Computed values

According to DFT-HSE06, Ca3Lu2Mo3O20Ta2 (space group C2/c) has a volume of 12.6 Å³/atom. At the DFT-HSE06 level, AgCuP4 (space group P-1) shows a calculated band gap of 1.21 eV. At the DFT-r2SCAN level, Al4GaMo (space group P6322) shows a density of 4.98 g/cm³, an energy above competing phases of 60 meV/atom, a cohesive energy of 4.00 eV/atom and a states at Fermi level of 0.14 per eV per atom. At the DFT-r2SCAN level, Pd4ZnAl3 (space group I4/mmm) shows a ratio of the second-greatest to the greatest of the three principal plasma energies of 1, a share of sunlight that a flat surface absorbs of 23 %, a transmittance of daylight through a film 10 nm thick of 68 %, a plasmonic quality −ε1/ε2 at 800 nm of 8.39, a reflectance at 800 nm of 95 % and a contrast of the reflectance between polarisations at 800 nm of 0 points. At the DFT-r2SCAN level, PtRh3O7 (space group P-1) shows a formation energy of -0.80 eV/atom. According to DFT-PBEsol, PPtW (space group Pnma) has a net magnetic moment of 0.00 μB/atom. At the DFT-r2SCAN level, a CaIn4Pb5(113) slab (space group P4/mmm) shows a work function of 3.79 eV. According to r2SCAN+U, cupric oxide (CuO) (space group I41/acd) has a density of 6.79 g/cm³ and an energy above competing phases of 56 meV/atom. Experimentally, CuO (monoclinic, C2/c) has a density of 6.4 g/cm³ (298 K).